MACE-MPA-0 (machine-learned potential) predicts that Sc2InGaO6 (space group R3) (+1% biaxial strain in the (11-20) plane) has an energy relative to the unstrained cell of 1.862 meV/atom and a mean in-plane stress, positive in tension of 2.500 GPa.

PBE+D3(BJ) predicts that Ga4Te3Se (space group No. 156) (remark: doubtful: the gap is so narrow that the bands may be inverted) has an electron effective mass of 0.26 electron masses.

DFT (PBEsol) predicts that CsInCl4 (space group No. 137) (-1.5% biaxial strain in the (001) plane) has a volume of 36.8 Å³ per atom.

DFT (PBE) predicts that HfTiO4 (hafnium titanate) (space group No. 31) has a calculated smallest direct gap of 2.127 eV.

DFT (PBE) gives MnFeNi6 (space group P4/mmm) (+2.4% biaxial strain in the (110) plane, other dimensions held) a mean distance to the nearest neighbour of 2.515 Å, a shortest distance from Ni to its first shell of neighbours of 2.515 Å and a longest distance from Ni to its first shell of neighbours of 2.585 Å.

SevenNet-l3i5 (machine-learned potential) predicts that RuNiSi2 (space group No. 4) has a bulk modulus of 214 GPa.

DFT (PBE) gives SrCaO2 (space group No. 166) (+2.4% uniaxial strain along [0001]) a mean transverse strain of -0.504 %.

PBE+U predicts that LiMn6Ag2F18 (space group No. 150) has a formation energy of -2.62 eV per atom.